Computed values

Compound, Space group, System, Method, Remark, Formation energy [eV]
rutile SnO2, -, "neutral H at an interstitial site, 24-atom cell, O-rich", PBE, doubtful: it includes the strain energy of another functional's geometry, 0.78
trigonal Ga2AlP2As, P3m1, "neutral As vacancy, 24-atom cell, from the pure elements", PBEsol, doubtful, 3.52
WNbSe2Te2, P3m1, "neutral Nb-on-Te antisite (next to 3 Nb), 24-atom cell, from the pure elements", PBE+D3(BJ), -, 2.32
monoclinic As2Sb2Se3Te3, Cm, "neutral As-on-Sb antisite (site 1 of 2), 30-atom cell, from the pure elements", PBE+D3(BJ), -, 0.27